Computed values

We ran DFT-PBEsol on trigonal Cu₄Co₃Ti₃ (No. 156) and found that its average volume per atom is 12.4 Å^3/atom.
We ran PBEsol+D3 on KAgF2 (Pmma) and found that its average volume per atom is 15.7 Å^3/atom.